## cubic Li2RhGe (F-43m)
PBE results
volumetric mass density: 5.93 g/cm³
atomisation energy per atom: 3.67 eV/atom
electronic DOS g(EF): 0.43 per eV per atom

## tetragonal Pd4Bi (I4/m)
PBE results
volumetric mass density: 12.23 g/cm³
ΔE vs. competing phases: -2 meV atom⁻¹
atomisation energy per atom: 3.69 eV/atom
electronic DOS g(EF): 0.47 per eV per atom

## alpha-NaVO3
r²SCAN results
volumetric mass density: 2.93 g/cm³
ΔE vs. competing phases: -63 meV atom⁻¹
atomisation energy per atom: 5.36 eV/atom
lab value: density 2.91 g/cm³ (α, monoclinic, single crystal, directly measured)

## Y2Bi2Te5Se (R-3m)
r2SCAN+rVV10 results
volumetric mass density: 6.48 g/cm³
ΔE vs. competing phases: 54 meV atom⁻¹
atomisation energy per atom: 3.91 eV/atom

## orthorhombic CsSnBr3 (Pnma)
r2SCAN+rVV10 results
volumetric mass density: 4.30 g/cm³
ΔE vs. competing phases: 0 meV atom⁻¹
atomisation energy per atom: 3.09 eV/atom

## LaAuS2 (P21/c)
r²SCAN results
volumetric mass density: 7.17 g/cm³
ΔE vs. competing phases: 7 meV atom⁻¹
atomisation energy per atom: 4.92 eV/atom

## monoclinic NbSeCl3 (P2/c)
r2SCAN+rVV10 results
volumetric mass density: 3.73 g/cm³
ΔE vs. competing phases: -6 meV atom⁻¹
atomisation energy per atom: 4.08 eV/atom

## cubic ScNi2Ga (Fm-3m)
r²SCAN results
volumetric mass density: 7.18 g/cm³
ΔE vs. competing phases: 17 meV atom⁻¹
atomisation energy per atom: 4.60 eV/atom
electronic DOS g(EF): 0.57 per eV per atom

## hexagonal CmPdAl (P-62m)
r²SCAN results
volumetric mass density: 10.30 g/cm³
ΔE vs. competing phases: -34 meV atom⁻¹
atomisation energy per atom: 4.63 eV/atom
electronic DOS g(EF): 0.52 per eV per atom

## monoclinic CaDyScSe4 (P2/m)
r2SCAN+rVV10 results
volumetric mass density: 4.97 g/cm³
ΔE vs. competing phases: 10 meV atom⁻¹

## tetragonal CsTl4Br5 (P4/m)
PBE results
volumetric mass density: 6.34 g/cm³
ΔE vs. competing phases: 49 meV atom⁻¹
atomisation energy per atom: 2.58 eV/atom

## CaPdIn (P-62m)
r²SCAN results
volumetric mass density: 6.42 g/cm³
ΔE vs. competing phases: 23 meV atom⁻¹
atomisation energy per atom: 3.61 eV/atom
electronic DOS g(EF): 0.59 per eV per atom

## rhombohedral NaCr4O2N3 (R-3m)
r²SCAN results
volumetric mass density: 5.40 g/cm³
ΔE vs. competing phases: 11 meV atom⁻¹
atomisation energy per atom: 4.93 eV/atom

## orthorhombic ZrNiSi (Pnma)
PBE results
volumetric mass density: 6.54 g/cm³
ΔE vs. competing phases: -42 meV atom⁻¹
atomisation energy per atom: 6.09 eV/atom
electronic DOS g(EF): 0.19 per eV per atom

## triclinic CaU2TeO10 (P1)
r²SCAN results
volumetric mass density: 6.20 g/cm³
atomisation energy per atom: 5.80 eV/atom

## hexagonal V2Ni3Si (P63/mmc), NSP calculation
r²SCAN results
volumetric mass density: 7.38 g/cm³
atomisation energy per atom: 5.03 eV/atom
electronic DOS g(EF): 1.57 per eV per atom